6R-PbI2, carriers: holes | PBEsol, with the gap widened to HSE06's | electronic part of the relative permittivity after widening the bandgap to that of HSE06 5.4 | total (electronic + ionic) dielectric constant with the gap shifted to that of HSE06 17.3
beta-GaSe, carriers: electrons | PBEsol, with the gap widened to HSE06's | electronic part of the relative permittivity after widening the bandgap to that of HSE06 6.6 | total (electronic + ionic) dielectric constant with the gap shifted to that of HSE06 8.8
Rb2ScInO4 (space group P2/m), carriers: electrons | PBEsol, with the gap widened to HSE06's | electronic part of the relative permittivity after widening the bandgap to that of HSE06 3.6 | total (electronic + ionic) dielectric constant with the gap shifted to that of HSE06 17.1
KNbSe2 (space group P63/mmc) | PBEsol, with the gap widened to HSE06's | electronic part of the relative permittivity after widening the bandgap to that of HSE06 10.1 | total (electronic + ionic) dielectric constant with the gap shifted to that of HSE06 11.7
CsAuS (space group Cmcm), carriers: holes | PBEsol, with the gap widened to HSE06's | electronic part of the relative permittivity after widening the bandgap to that of HSE06 4.1 | total (electronic + ionic) dielectric constant with the gap shifted to that of HSE06 8.7
LiCoS2 (space group P-3m1), carriers: holes | PBEsol, with the gap widened to HSE06's | electronic part of the relative permittivity after widening the bandgap to that of HSE06 11.0 | total (electronic + ionic) dielectric constant with the gap shifted to that of HSE06 15.3
NaNbS2 (space group P63/mmc), carriers: electrons | PBEsol, with the gap widened to HSE06's | electronic part of the relative permittivity after widening the bandgap to that of HSE06 9.7 | total (electronic + ionic) dielectric constant with the gap shifted to that of HSE06 11.3
KNbS2 (space group P63/mmc), carriers: electrons | PBEsol, with the gap widened to HSE06's | electronic part of the relative permittivity after widening the bandgap to that of HSE06 9.3 | total (electronic + ionic) dielectric constant with the gap shifted to that of HSE06 11.0
RbInO2 (space group R-3m), carriers: electrons | PBEsol, with the gap widened to HSE06's | electronic part of the relative permittivity after widening the bandgap to that of HSE06 3.7 | total (electronic + ionic) dielectric constant with the gap shifted to that of HSE06 11.4
BaGaSbO (space group Pmn21), carriers: holes | PBEsol, with the gap widened to HSE06's | electronic part of the relative permittivity after widening the bandgap to that of HSE06 8.1 | total (electronic + ionic) dielectric constant with the gap shifted to that of HSE06 14.2
CsH (space group Pm-3m), carriers: holes | PBEsol, with the gap widened to HSE06's | electronic part of the relative permittivity after widening the bandgap to that of HSE06 3.4 | total (electronic + ionic) dielectric constant with the gap shifted to that of HSE06 14.2
NaBeN (space group P4/nmm), carriers: electrons | PBEsol, with the gap widened to HSE06's | electronic part of the relative permittivity after widening the bandgap to that of HSE06 4.1 | total (electronic + ionic) dielectric constant with the gap shifted to that of HSE06 10.2
zinc blende BeTe, carriers: holes | PBEsol, with the gap widened to HSE06's | electronic part of the relative permittivity after widening the bandgap to that of HSE06 6.7 | total (electronic + ionic) dielectric constant with the gap shifted to that of HSE06 7.9
LuHSe (space group P63/mmc), carriers: holes | PBEsol, with the gap widened to HSE06's | electronic part of the relative permittivity after widening the bandgap to that of HSE06 8.0 | total (electronic + ionic) dielectric constant with the gap shifted to that of HSE06 16.7
ilmenite-type CdGeO3, carriers: electrons | PBEsol, with the gap widened to HSE06's | electronic part of the relative permittivity after widening the bandgap to that of HSE06 4.1 | total (electronic + ionic) dielectric constant with the gap shifted to that of HSE06 13.4
Ra2AuBi (space group Fm-3m), carriers: holes | PBEsol, with the gap widened to HSE06's | electronic part of the relative permittivity after widening the bandgap to that of HSE06 17.5 | total (electronic + ionic) dielectric constant with the gap shifted to that of HSE06 30.9
K2MgH4 (space group I4/mmm), carriers: holes | PBEsol, with the gap widened to HSE06's | electronic part of the relative permittivity after widening the bandgap to that of HSE06 3.0 | total (electronic + ionic) dielectric constant with the gap shifted to that of HSE06 7.7
tetragonal BaCN2, carriers: electrons | PBEsol, with the gap widened to HSE06's | electronic part of the relative permittivity after widening the bandgap to that of HSE06 3.6 | total (electronic + ionic) dielectric constant with the gap shifted to that of HSE06 14.0